HSE gives Sc<sub>4</sub>Sr<sub>3</sub>O<sub>9</sub> [R3, #146] a calculated E<sub>gap</sub> of 5.4 eV.
r2SCAN+rVV10 gives Ag<sub>2</sub>K<sub>13</sub>P<sub>5</sub> [P6<sub>3</sub>/mmc, #194] a calculated E<sub>gap</sub> of 0.8 eV.
HSE predicts that Pr<sub>2</sub>Ti<sub>2</sub>O<sub>7</sub> (praseodymium titanate) [Fd-3m, #227] (remark: 4f levels left out) has a calculated E<sub>gap</sub> of 4.5 eV.
As measured, SiC (P63mc) has a band gap of 3.3 eV (2H, 298 K, indirect, approximate). GW (G0W0@r2SCAN) gives 2H-silicon carbide [P6<sub>3</sub>mc, #186] (start: r²SCAN) a calculated E<sub>gap</sub> of 3.5 eV.